Calculated properties

At the DFT (PBEsol) level, TiIrZnAl (#216) shows a bulk modulus B_0 of 184 GPa.
According to DFT (PBEsol), Mg4PdAl (I422) has a bulk modulus B_0 of 61 GPa.